Calculations on CaAu2Al [R-3m] with r2SCAN yield a density of states within about 0.2 eV of the Fermi energy of 0.423 states/eV per atom, a mean carrier speed at the Fermi energy of 8.375 10⁵ m/s, a ħω_p (directional average) of 6.760 eV, a ħω_p,ab of 7.806 eV, a c-axis Drude plasma frequency of 3.900 eV and a (ρλ)_avg over directions of 10.75 10⁻¹⁶ Ω m².
Calculations on α-Sn [Fd-3m] (+2% biaxial strain in the (111) plane, other dimensions held) with optB88-vdW yield a density of states within about 0.2 eV of the Fermi energy of 0.119 states/eV per atom, a strain energy per atom of 7.659 meV/atom and a mean in-plane stress σ_∥ (positive = tensile) of 1.627 GPa.
With HSE06, we obtain for TiV2TaC4 [R3m] a density of states within about 0.2 eV of the Fermi energy of 0.309 states/eV per atom.
With HSE12s, we obtain for HfNiSi4 [R-3m, no. 166] (remark: doubtful: the average over energy may be far from the value at the Fermi level itself, and can even change the other way) a density of states within about 0.2 eV of the Fermi energy of 0.275 states/eV per atom.
Calculations on Ba2MnZn2P2O2 [I4/mmm, no. 139] with HSE06 yield a density of states within about 0.2 eV of the Fermi energy of 0.039 states/eV per atom, a spin polarization near E_F of 47.25 % and a maximum site-projected spin moment of 4.262 μ_B.
With PBEsol, we obtain for Sr3InO [Pm-3m, no. 221] ((001) plane strained biaxially by -2%) a density of states within about 0.2 eV of the Fermi energy of 0.916 states/eV per atom, a ħω_p (directional average) of 2.837 eV, a ħω_p,ab of 3.006 eV, a c-axis Drude plasma frequency of 2.464 eV, a (ρλ)_avg over directions of 22.42 10⁻¹⁶ Ω m² and a basal-plane ρλ of 19.83 10⁻¹⁶ Ω m².
Calculations on Hf3Si2 [P4/mbm, no. 127] ((110) plane strained biaxially by -2%) with HSE06 yield a density of states within about 0.2 eV of the Fermi energy of 0.513 states/eV per atom, a strain energy per atom of 13.94 meV/atom and a mean in-plane stress σ_∥ (positive = tensile) of -6.248 GPa.
Calculations on Ta3Cu2 [I4/mmm, no. 139] with LAK yield a density of states within about 0.2 eV of the Fermi energy of 0.485 states/eV per atom.
With WC, we obtain for Mo2Mn3Si [R-3m, no. 166] a density of states within about 0.2 eV of the Fermi energy of 1.046 states/eV per atom, a spin polarization near E_F of 35.57 % and a maximum site-projected spin moment of 1.381 μ_B.
Calculations on Pt3ZnGa2 [P4/mmm] with N12 yield a density of states within about 0.2 eV of the Fermi energy of 0.299 states/eV per atom.
Calculations on BaCaPt2N2 [P-4m2] with rev-vdW-DF2 yield a density of states within about 0.2 eV of the Fermi energy of 0.299 states/eV per atom.
Calculations on dicopper antimonide [Fm-3m, no. 225] (at the lattice parameters of Rh2Sb) with AM05 yield a density of states within about 0.2 eV of the Fermi energy of 0.364 states/eV per atom and a mean carrier speed at the Fermi energy of 9.267 10⁵ m/s.